Q: What does r2SCAN+rVV10//rev-vdW-DF2 give for the dissociation of adsorbed (CH3)3CNH2 into adsorbed (CH3)3CNH and H on CO-precovered Mo(110) (10.7 CO per nm²) (surface cell area 1.12 nm²) (remark: the same calculation in rev-vdW-DF2 missed its lab check on clean surfaces' barriers; it binds differently on the clean surface)?
A: The ETS(covered) − ETS(clean), both relative to the gas phase is 1.33 eV.

Task: estimate the RPBE//rev-vdW-DF2 result for the reaction CH* → C* + H* on Al-terminated Al3Ti(110) precovered with 10.7 C per nm² (surface cell area 1.4 nm²) (remark: the layer has a lower arrangement that the search missed; the surface itself rearranges; counts from the reactant's rearranged layer; may include a further rebuilding of the surface).
Answer: ETS(covered) − ETS(clean), both relative to the gas phase -0.23 eV

Q: What does optB88-vdW//rev-vdW-DF2 give for Rh(acac)3* ⟶ Rh(acac)2* + acac* over Rh(111) at an acac precoverage of 0.6 nm⁻² (1.57 nm² cell, acac: acetylacetonate) (remark: the same calculation in rev-vdW-DF2 missed its lab check on clean surfaces' barriers; an earlier saddle may be higher; the clean surface's value is doubtful)?
A: The ETS(covered) − ETS(clean), both relative to the gas phase is 0.73 eV.

Q: What does optB88-vdW//rev-vdW-DF2 give for the reaction Si2Cl6* → 2 SiCl3* on Si-terminated tetragonal MoSi2(112) precovered with 16.9 Si per nm² (1.24 nm² cell) (remark: the same calculation in rev-vdW-DF2 missed its lab check on clean surfaces' barriers; the layer has a lower arrangement that the search missed; the surface itself rearranges; counts from the reactant's rearranged layer; a lower path, on which other bonds change too, may exist; the clean surface's value is doubtful; DFT didn't follow the whole path)?
A: The ETS(covered) − ETS(clean), both relative to the gas phase is 0.18 eV.

Q: What does optB88-vdW//rev-vdW-DF2 give for the surface reaction Ti(CH3)Cl3(ad) → Ti(CH2)Cl3(ad) + H(ad) on the Si termination of C54-TiSi2(111) in the presence of 10.3 preadsorbed Cl atoms per nm² (surface cell area 1.36 nm²) (remark: the same calculation in rev-vdW-DF2 missed its lab check on clean surfaces' barriers; the layer has a lower arrangement that the search missed; the surface itself rearranges; counts from the reactant's rearranged layer; the top may be too high, as its layer is in a higher form than the reactant's; may include a further rebuilding of the surface; the clean surface was searched harder than the layer; it binds differently on the clean surface)?
A: The ETS(covered) − ETS(clean), both relative to the gas phase is 1.32 eV.

Q: What does r2SCAN+rVV10//rev-vdW-DF2 give for the dissociation of Al(CH3)3* into Al(CH3)2* and CH3* on the Al-terminated Al3Ta(110) slab precovered by N(CH3)2 at 3.6 per nm² (surface cell area 1.4 nm²) (remark: the same calculation in rev-vdW-DF2 missed its lab check on clean surfaces' barriers; the saddle has no imaginary mode on a rigid slab; the layer rearranges into a higher form than its reference, and a lower one may exist; the barrier may be too low, as DFT didn't follow the whole path; the saddle is mainly another motion than the bond's breaking; it binds differently on the clean surface; the clean surface's value is doubtful)?
A: The ETS(covered) − ETS(clean), both relative to the gas phase is 1.20 eV.

Task: estimate the RPBE//rev-vdW-DF2 result for the cleavage of SiH2I2* into SiH2I* and I* on the (100) face of Co/Si-terminated CoSi predosed with 0.6 iPr-dad per square nanometre (1.56 nm² cell, iPr-dad: 1,4-diisopropyl-1,4-diazabutadiene) (remark: the clean surface's value is doubtful; the clean surface's cell may differ in width).
Answer: ETS(covered) − ETS(clean), both relative to the gas phase 0.19 eV

Task: estimate the optB88-vdW//rev-vdW-DF2 result for the reaction H2* → 2 H* on Al-terminated γ-TiAl(110) precovered with 7.3 I per nm² (surface cell area 1.37 nm²) (remark: the same calculation in rev-vdW-DF2 missed its lab check on clean surfaces' barriers; the surface itself rearranges; counts from the reactant's rearranged layer; the search may have missed a lower arrangement of the layer; may include a further rebuilding of the surface; the saddle is mainly another motion than the bond's breaking; it binds differently on the clean surface).
Answer: ETS(covered) − ETS(clean), both relative to the gas phase -0.06 eV

Task: estimate the RPBE//rev-vdW-DF2 result for the splitting of surface-bound N2O into surface-bound N2 and O on the iridium (111) surface already carrying 1.9 cyclopentadienyl ligands per square nanometer (surface cell area 1.61 nm²) (remark: the layer has a lower arrangement that the search missed; counts from the reactant's rearranged layer; the top may be too high, as its layer is in a higher form than the reactant's; the clean surface's cell may differ in width).
Answer: ETS(covered) − ETS(clean), both relative to the gas phase -0.18 eV

Q: What does r2SCAN+rVV10//rev-vdW-DF2 give for the reaction Co(iPr-dad)2* → Co(CH3CH(CH3)NCHCNCH(CH3)CH3)(iPr-dad)* + H* on Si-terminated CoSi2(111) precovered with 16.1 Si per nm² (1.49 nm² cell, iPr-dad: 1,4-diisopropyl-1,4-diazabutadiene) (remark: the same calculation in rev-vdW-DF2 missed its lab check on clean surfaces' barriers; the barrier may be too high, as the path starts above the reactants' lowest state; it binds differently on the clean surface)?
A: The ETS(covered) − ETS(clean), both relative to the gas phase is 0.22 eV.

Q: What does optB88-vdW//rev-vdW-DF2 give for HCOOH(a) → HCOO(a) + H(a) on Ru(0001) precovered with 1.3 hexafluoroacetylacetonato ligands/nm² (1.59 nm² cell, hfac: hexafluoroacetylacetonate) (remark: the same calculation in rev-vdW-DF2 missed its lab check on clean surfaces' barriers; the clean surface's cell may differ in width)?
A: The ETS(covered) − ETS(clean), both relative to the gas phase is -0.10 eV.

Q: What does RPBE//rev-vdW-DF2 give for the reaction WF6* → WF5* + F* on Si-terminated tetragonal WSi2(112) precovered with 6.4 Cl per nm² (1.24 nm² cell) (remark: the layer has a lower arrangement that the search missed; the surface itself rearranges; may include a further rebuilding of the surface; it binds differently on the clean surface; the clean surface's value is doubtful)?
A: The ETS(covered) − ETS(clean), both relative to the gas phase is 0.85 eV.